| formula | space group | system | functional | remark | result |
|---|---|---|---|---|---|
| amorphous In-Ga-Zn oxide (In:Ga:Zn = 1:2:1) | - | mean spectrum of 8 random O atoms, defect-free, quenched sample 3, 1 eV broadening, energy scale calibrated to ZnO's measured peak | r²SCAN with half a core hole | such values missed their lab check; a learned potential made the glass | O K-edge onset energy (σ = 0.25 Mb) 532.21 eV; center of gravity of the O K-edge absorption from 528 to 548 eV 539.03 eV; photon energy of the 1st of 2 absorption maxima at the oxygen K edge 534.9 eV; energy position of oxygen K-edge XANES peak 2 of 2 539.5 eV |
| Al | Fm-3m | silicon atoms randomly occupying aluminum lattice sites, defect-to-lattice-site ratio 12.0:100, frozen ions, orientationally averaged | LDA + Kubo-Greenwood on PBEsol geometries | not checked against measurements | ρ_0 4.7 uOhm cm; specific residual resistivity of the defects ρ_0/c 0.39 μΩ cm per % of sites |
| F on O's site in amorphous In-Ga-Zn oxide (In:Ga:Zn = 10:1:1) | - | at an O site originally bonded to Ga at 1.84 Å, In at 2.04 Å, In at 2.14 Å | HSE06 (relaxed in HSE06) | a learned potential made the glass; not checked against measurements; one site in one model | reaction energy ΔE for V_O (charge 0) + ½F₂ → filled site (charge +1) with E_F at the conduction band minimum (negative if favourable) -4.01 eV; reaction energy ΔE for V_O (charge +2) + ½F₂ → filled site (charge +1) with E_F at the conduction band minimum (negative if favourable) -3.95 eV |
| bare Si₀.₅Ge₀.₅(100) slab whose surface dimers are buckled with p(2×2) periodicity | - | reaction PCl3 → PCl2* + Cl*, 1.22 nm² slab cell, gas phase at 10 Pa | transition-state theory on r²SCAN+rVV10 | this method missed its lab check on sticking probabilities; an upper limit; no saddle was found; one random arrangement of the alloy | log10 of the fraction of impinging molecules that react at 250 °C 0.0 |
| the aqueous cleavage of the Si-N bond of Si(OH)3-NHSiH3 (a cluster model of silicon nitride) by water (helped by NH4⁺) | - | 3 further explicit waters, etchant at 1 mol/L, associative path | PBE0-D3(BJ)/SMD//B3LYP-D4 | this method missed its lab check; ωB97M-V's Si-N barriers are far below those from measured etch rates | Gibbs free energy of activation ΔG‡ at 25 °C for the greatest climb from the reactants or any previously reached minimum 66.9 kJ/mol; base-10 logarithm of the per-bond Eyring rate in s⁻¹ at 25 °C and an etchant concentration of 1 mol L⁻¹ 1.1 |
| hydroxylated bixbyite In₂O₃(111) (3.4 bridging OH per nm²) with adsorbed H₂O | - | associative (non-dissociative) adsorption at 0.56 nm⁻² | RPA@PBEsol//r²SCAN+rVV10 | not checked against measurements | ΔE_ads (negative means binding) -0.93 eV |
| dissociation of Al(N(CH₃)₂)2Cl* into Al(N(CH₃)₂)2* and Cl* on Al-terminated γ-TiAl(110) | - | - | RPBE//rev-vdW-DF2 | this method puts whole depositions too far uphill | surface reaction energy ΔE, each adsorbate in its own cell 0.19 eV |
| isolated neutral B–Xe atom pair | - | lowest-energy electronic state found | scalar-relativistic r²SCAN | - | energy of the HOMO with the atoms 0.45 Å apart -2.46 eV; energy of the HOMO with the atoms 0.5 Å apart -1.95 eV; energy of the HOMO with the atoms 0.6 Å apart -2.48 eV; energy of the HOMO with the atoms 0.7 Å apart -2.35 eV; energy of the HOMO with the atoms 0.8 Å apart -2.98 eV; energy of the HOMO with the atoms 0.9 Å apart -3.71 eV |
| Al₆Re | Cmcm | V_Al, Al site, Wyckoff position 8g | PBEsol + defect scattering theory | not checked against measurements; only the initial slope, as a whole at.% may add far less; may not be converged with the cell's size | Δρ_0,avg/c in the dilute limit 42.7 μΩ cm per at.% |
| (0001) plane of graphite | - | one impact of a neutral 66 eV Ar atom, perpendicular impact on a slab at 0 K, lateral offsets of 0.70 and 0.72 Å from two uppermost C atoms, depth positive below the highest host atom and negative above | r²SCAN molecular dynamics | one trajectory, not a mean | projectile KE after 23.8 fs 14.44 eV; projectile KE after 31.4 fs 13.32 eV; projectile KE after 135.1 fs 2.69 eV; projectile KE after 305.7 fs 0.04 eV; projectile KE after 476.9 fs 1.42 eV; projectile KE after 681.1 fs 0.05 eV |
| an isolated pair of neutral B and Mg atoms | - | lowest electronic state found, classical scattering by the repulsive part of the potential, by centre-of-mass energy | scalar-relativistic Hartree-Fock | not checked against measurements | momentum-transport cross section for collisions at 100 eV 1.60 Å²; momentum-transport cross section for collisions at 300 eV 0.773 Å²; momentum-transport cross section for collisions at 1000 eV 0.299 Å²; momentum-transport cross section for collisions at 3000 eV 0.0965 Å² |
| TiO₂ (structure type α-PbO₂) with Sn-for-Ti substitution at a level of 6 Sn per 8 f.u. | - | one quasi-random cell, stress-free, space group Pc | r²SCAN+rVV10 | not checked against measurements; the α-PbO2-type cell's phonons weren't tested | mean bond distance around Sn 2.059 Å; Sn effective coordination number 5.9; mean bond distance around Ti 1.942 Å; Ti effective coordination number 5.2 |
| the rock-salt TaC(001) / bcc W(110) junction | - | listed from the bottom up, matched at 5:7 surface cells, strained by up to 0.3%, each crystal's close-packed rows turned from the last one's by 9° | PBEsol + spin-orbit coupling + Landauer transport | the same calculation in r2SCAN missed its lab check on sharp joins of pure metals; an idealized interface | RA product 2.14 fΩ m²; average reflection probability for electrons incident from the lower TaC 67.5 %; ⟨R⟩ for electrons impinging from the top W lead 60.3 %; area-normalized Landauer conductance 0.2982 ×10¹⁵ S/m² |
| bare Rh(111) | - | reaction O2 → O* + O* (dissociative adsorption), 0.99 nm² cell | rev-vdW-DF2//r²SCAN+rVV10 | not checked against measurements; its electronic state is in doubt; r2SCAN+rVV10's magnetism here may be an artefact | adsorption energy before reaction (negative if bound) -1.68 eV; reaction energy with the separated reactants as the zero of energy, to the product -4.32 eV |
| amorphous In-Ga-Zn oxide (In:Ga:Zn = 1:1:2) | - | O atom (bonded to 1 Ga and 3 Zn; 3.49 Å from the defect) at interstitial H (charge -1; as a hydroxyl; nearest metals Zn at 2.5 Å, In at 2.6 Å, Zn at 2.6 Å, Zn at 2.9 Å and Zn at 3.0 Å) | LAK on r²SCAN geometries | such values missed their lab check; a learned potential made the glass; it may ionize in a larger cell; metals trap two of the electrons, and in HSE06 such forms are almost never as stable as charge +1; includes a lasting rearrangement of the glass | ¹⁷O quadrupolar coupling constant C_Q 2.50 MHz |
| monoclinic HfO₂ | - | Hᵢ-Si_Hf associate, charge 0, spin 1/2, about C1 symmetry, nucleus: H with 1 O at 1.00 Å, part of the defect, 1.9 Å from the atom with the most spin | r²SCAN on HSE06 geometries | this charge is never the stable one | isotropic component of the ¹H hyperfine tensor 9.94 MHz; ¹H anisotropic hyperfine constant b (A∥ = a + 2b) 38.4 MHz; Voronoi spin population of the atom 0.229 electrons |
| isolated W_ad on Cu(100) (biaxial tension, ε = 3%) | - | - | transition-state theory on RPBE with r²SCAN+rVV10's prefactor | not checked against measurements; the adatom is metastable, as it's lower once it enters or rearranges the surface; functionals disagree on its spin; the prefactor is assumed, and may be tenfold off | rate constant k_ex(25 °C) per path for exchange with a surface atom 1.2e+09 s⁻¹; rate constant k_ex(100 °C) per path for exchange with a surface atom 5.3e+09 s⁻¹; rate constant k_ex(250 °C) per path for exchange with a surface atom 3e+10 s⁻¹; rate constant k_ex(400 °C) per path for exchange with a surface atom 7.9e+10 s⁻¹ |
| iPrOH adsorbed on a free monolayer of WSe2 | - | coverage 0.66 per nm², intact | RPBE-D3//r²SCAN+rVV10 | not checked against measurements | ΔE_ads (negative means binding) -0.37 eV |
| Cu₂O(100) with 5.6 bridging OH per 100 Å² (model for the native oxide on copper) | - | bis(tert-butylimido)bis(dimethylamido)molybdenum adsorbed, 1.43 nm² supercell | transition-state theory on rev-vdW-DF2//r²SCAN+rVV10 | not checked against measurements | Arrhenius desorption activation energy of the intact molecule at 250 °C 0.93 eV; log10 of the rate constant for non-dissociative desorption in s⁻¹ at 150 °C 9.8; log10 of the rate constant for non-dissociative desorption in s⁻¹ at 250 °C 11.9 |
| the gas-phase reaction P(NEt2)3 → PH(NEt2)2 + EtN=CHMe | - | - | transition-state theory on ωB97M-V//PBE0-D3(BJ) | not checked against measurements | log10 of the high-pressure-limit rate constant in s⁻¹ at 200 °C -16.4; log10 of the high-pressure-limit rate constant in s⁻¹ at 300 °C -11.1; log10 of the high-pressure-limit rate constant in s⁻¹ at 400 °C -7.4 |
| InGaZnO₄ (amorphous, low density, 5.24 g/cm³) | - | O atom (bonded to 1 In, 1 Ga and 2 Zn at 1.90 to 2.33 Å), quenched, defect-free, sample ID 2 | r²SCAN | such values missed their lab check; a learned potential made the glass | ¹⁷O quadrupolar coupling constant C_Q 1.59 MHz; EFG tensor asymmetry 0.89 |
| monoclinic Ga₂O₃ | - | N_O, threefold-coordinated O site with two tetrahedral Ga neighbors, +1 charge state, N displaced off-site, free-carrier scattering neglected, defect concentration 1×10²⁰ cm⁻³, T = 300 K, RTA | r²SCAN + T-matrix and Boltzmann transport | this method missed its lab check on dopants that give free carriers; the defect's scattering is probably a little low | upper cutoff frequency for 50% of the cumulative phonon thermal conductivity 2.1 THz; phonon mean free path Λ corresponding to a normalized cumulative thermal conductivity of 50% 90 nm |
| amorphous oxide of In and Zn in the atomic ratio 1:3 | - | O atom (bonded to 2 In and 2 Zn; 3.23 Å from the defect) at interstitial H (charge +1; as a hydroxyl; nearest metals Zn at 2.5 Å, In at 2.6 Å, Zn at 2.6 Å, Zn at 2.6 Å and Zn at 2.6 Å) | r²SCAN | such values missed their lab check; a learned potential made the glass | ¹⁷O quadrupolar coupling constant C_Q 2.35 MHz; EFG tensor asymmetry 0.17 |
| clean TiSi₂(001) with the C54 structure | - | tetrakis(dimethylamido)hafnium adsorbed on a full inhibitor layer of 3-hexyne (bound by hexyne → C6H9* + H*; 2.6 per nm²), less one molecule per cell,, 1.57 nm² supercell | transition-state theory on rev-vdW-DF2//r²SCAN+rVV10 | not checked against measurements; the slab has a lower form; with estimated vibrations | Arrhenius desorption activation energy of the intact molecule at 250 °C 1.57 eV; log10 of the rate constant for non-dissociative desorption in s⁻¹ at 150 °C 5.3; log10 of the rate constant for non-dissociative desorption in s⁻¹ at 250 °C 8.9; log10 of the rate constant for non-dissociative desorption in s⁻¹ at 350 °C 11.4 |